First-principles data

compound & space group & case & functional & energy relative to the unstrained cell [meV/atom] & mean in-plane stress, positive in tension [GPa] \\
\hline
rock-salt strontium monoxide & Fm$\bar{3}$m & (110) plane strained biaxially by +3%, remaining dimensions unchanged & PET-OMAD-S (machine-learned potential) & 19.14 & 5.709 \\